{"formula": "Ir₂LaSiSn", "sg": "P4/nmm", "xc": "DFT-PBE", "net moment [μB per atom]": 0.00}
{"formula": "CdOs₂Sc₂Zr", "sg": "P4/mmm", "xc": "DFT-r2SCAN", "net moment [μB per atom]": 0.00}
{"formula": "CsCu₃S₂", "sg": "P-3m1", "xc": "HSEsol", "net moment [μB per atom]": 0.00}
{"formula": "Ba₂CdH₆", "sg": "Fm-3m", "xc": "DFT-HSE06", "net moment [μB per atom]": 0.00}
{"formula": "ordered HfSb₀.₅As₀.₅", "sg": "P-4m2", "xc": "DFT-r2SCAN", "net moment [μB per atom]": 0.00}
{"formula": "CaCoH₅", "sg": "Immm", "xc": "DFT-PBE", "net moment [μB per atom]": 0.00}
{"formula": "Y2ZrGe2", "sg": "P4/mbm", "xc": "DFT-r2SCAN", "remark": "the magnetic order is undecided", "net moment [μB per atom]": 0.00}
{"formula": "alpha-KHF2", "sg": "I4/mcm", "xc": "DFT-PBE", "net moment [μB per atom]": 0.00}
{"formula": "AsLa₂RhTe", "sg": "P6₃/mmc", "xc": "DFT-PBE", "net moment [μB per atom]": 0.00}
{"formula": "GaLiO₆Pd₂", "sg": "C2/m", "xc": "DFT-r2SCAN", "net moment [μB per atom]": 0.00}
{"formula": "Br₂Pt", "sg": "C2/c", "xc": "r2SCAN+rVV10", "net moment [μB per atom]": 0.00}
{"formula": "BLiO₅Zn₃", "sg": "C222₁", "xc": "DFT-r2SCAN", "net moment [μB per atom]": 0.00}
{"formula": "AlH₆K₂Li", "sg": "R-3m", "xc": "DFT-PBE", "net moment [μB per atom]": 0.00}
{"formula": "AsSe₅Ta₃", "sg": "Cm", "xc": "optB86b-vdW", "net moment [μB per atom]": 0.00}
{"formula": "stannite-type Cu₂MgS₄Sn", "xc": "DFT-HSE06", "net moment [μB per atom]": 0.00}
{"formula": "Cl₆MnTc", "sg": "R3", "xc": "r2SCAN+rVV10", "remark": "the magnetic order is undecided", "net moment [μB per atom]": 0.25}
{"formula": "Hf₂Pt₅Sc₂Zr", "sg": "Cmcm", "xc": "DFT-r2SCAN", "net moment [μB per atom]": 0.00}
{"formula": "O₄SiZr", "sg": "R-3m", "xc": "r2SCAN+D4", "net moment [μB per atom]": 0.00}
{"formula": "BiCdTe₃Tl", "sg": "Cmcm", "xc": "r2SCAN+rVV10", "net moment [μB per atom]": 0.00}
{"formula": "AlO₄P", "sg": "P3₁", "xc": "DFT-r2SCAN", "net moment [μB per atom]": 0.00}
{"formula": "CrIn₃Te₅", "sg": "P3m1", "xc": "r2SCAN+rVV10", "remark": "the magnetic order is undecided", "net moment [μB per atom]": 0.33}
{"formula": "Be2NF", "sg": "Ima2", "xc": "DFT-PBE", "net moment [μB per atom]": 0.00}
{"formula": "AlBaHPb", "sg": "P3m1", "xc": "DFT-HSE06", "net moment [μB per atom]": 0.00}
{"formula": "NiO₆PtY₂", "sg": "P2₁/c", "xc": "DFT-PBE", "net moment [μB per atom]": 0.20}
{"formula": "SnO", "sg": "P21/c", "xc": "optB86b-vdW", "net moment [μB per atom]": 0.00}
{"formula": "Cu₈Na₃Se₈", "sg": "P4/mmm", "xc": "r2SCAN+rVV10", "net moment [μB per atom]": 0.00}
{"formula": "KCuH2", "sg": "Immm", "xc": "DFT-r2SCAN", "net moment [μB per atom]": 0.00}
{"formula": "RbLaTiO4", "sg": "P4/nmm", "xc": "r2SCAN+rVV10", "net moment [μB per atom]": 0.00}
{"formula": "AgScP2Se6", "sg": "P-31c", "xc": "HSEsol", "net moment [μB per atom]": 0.00}
{"formula": "CuFeOF3", "sg": "C2", "xc": "r2SCAN+U", "net moment [μB per atom]": 0.00}
{"formula": "Na₂O₂", "sg": "Immm", "xc": "DFT-r2SCAN", "net moment [μB per atom]": 0.00}
{"formula": "Ca₂Na₂O₁₀Ta₃", "sg": "I4/mmm", "xc": "DFT-r2SCAN", "net moment [μB per atom]": 0.00}